Within r²SCAN+rVV10, Cs2RbAg3P2 (R-3m) is found to have a formation energy per atom of -0.38 eV/atom.
Within r²SCANh, Rb2Ti6O13 (C2/m) is found to have a formation energy per atom of -3.22 eV/atom.
hexagonal In4Co2Sc3 (P-6, no. 174) was studied in DFT (PBEsol), where its formation energy per atom equals -0.42 eV/atom.
Within HSE06 hybrid DFT, tetragonal Mg3SrSiN4 (I41/a, no. 88) is found to have a formation energy per atom of -1.04 eV/atom.
monoclinic Sn3GeO5 (P21, no. 4) was studied in r²SCANh, where its formation energy per atom equals -1.45 eV/atom.
Within r2SCAN meta-GGA, tetragonal SnGaAgS4 (I-4, no. 82) is found to have a formation energy per atom of -0.55 eV/atom.
Within r²SCAN+U, Ca2MoO4 (Pbca) is found to have a formation energy per atom of -2.80 eV/atom.
monoclinic ordered Sc2Se0.5S2.5 (C2/m, no. 12) was studied in r2SCAN meta-GGA, where its formation energy per atom equals -2.06 eV/atom.
Within r2SCAN meta-GGA, Ag2GeTeS2 (Imm2) is found to have a formation energy per atom of -0.23 eV/atom.
hexagonal Zn6Gd2Ge3 (P-62m, no. 189) was studied in r2SCAN meta-GGA, where its formation energy per atom equals -0.44 eV/atom.
RaSrTi2O6 (I4mm) was studied in HSE06 hybrid DFT, where its formation energy per atom equals -3.16 eV/atom.
NaPb4S5 (I4/m) was studied in r²SCAN+rVV10, where its formation energy per atom equals -0.73 eV/atom.